Calculated properties

| Formula | Theory | Remark | Theoretical slab bandgap [eV] |
|---|---|---|---|
| amorphous SiO2/largely crystalline HfO2 with an oxide layer of 50% B and 50% La | r²SCAN with HSE06's opening | a learned potential made the glass | 5.016 |